{"compound": "AlCrV", "space_group": "I4mm", "method": "r2SCAN", "electron effective mass in the ab plane [m₀]": 0.81, "electron effective mass m_e* along the c direction [m₀]": 0.51}
{"compound": "C4H8Br2CdO4Pb2", "space_group": "P-1", "method": "r2SCAN+rVV10", "electron effective mass m_e* (13° off the b-axis) [m₀]": 0.96, "electron effective mass at 16° from [101] [m₀]": 2.1, "electron effective mass at 12° from [10−1] [m₀]": 4.6}
{"compound": "As2Ge2Sr", "space_group": "P4_2mc", "method": "r2SCAN+rVV10", "electron effective mass in the ab plane [m₀]": 0.28, "electron effective mass m_e* along the c direction [m₀]": 1.0}
{"compound": "weberite-type Gd3NbO7", "space_group": "Cmcm", "method": "r2SCAN", "electron effective mass m_e* along the c direction [m₀]": 0.76, "m_e* along a [m₀]": 6.2, "effective mass of electrons along the crystallographic b axis [m₀]": 12}
{"compound": "C5H10Cl2CuN4", "space_group": "P-1", "method": "r2SCAN+rVV10", "electron effective mass at 3° from [111] [m₀]": 30}
{"compound": "Cl5Gd4N", "space_group": "C2/m", "method": "r2SCAN", "effective mass of electrons along the crystallographic b axis [m₀]": 0.12, "electron effective mass m_e* along the c direction [m₀]": 1.7, "effective electron mass along a* [m₀]": 15}
{"compound": "HNaPSe3", "space_group": "C2/m", "method": "r2SCAN", "effective mass of electrons along the crystallographic b axis [m₀]": 0.29, "electron effective mass at 3° from the a axis [m₀]": 0.34, "electron effective mass at 3° from the normal to the ab plane [m₀]": 1.5}
{"compound": "Ba2In2O5 (barium indate)", "space_group": "P4/mmm", "method": "r2SCAN", "electron effective mass in the ab plane [m₀]": 0.20, "electron effective mass m_e* along the c direction [m₀]": 0.33}